{"compound": "monoclinic hafnium oxide", "system": "Hf-site Cu (Cu_Hf), lowest-energy configuration for each charge state", "method": "HSE06", "remark": "the spin is unsure; the supercell may bias an open shell's anisotropy; not checked against measurements", "transition level above the valence band top at a hydrostatic volume change of -1.5% (-1/-2) [eV]": 1.603, "transition level above the valence band top at a hydrostatic volume change of +1.5% (-1/-2) [eV]": 1.407, "transition level above the valence band top at -2% biaxial strain in the (001) plane (-1/-2) [eV]": 1.943, "transition level above the valence band top at +2% biaxial strain in the (001) plane (-1/-2) [eV]": 1.186, "transition level above the valence band top at -1% strain under uniaxial stress along [100] (-1/-2) [eV]": 1.552, "transition level above the valence band top at +1% strain under uniaxial stress along [100] (-1/-2) [eV]": 1.456}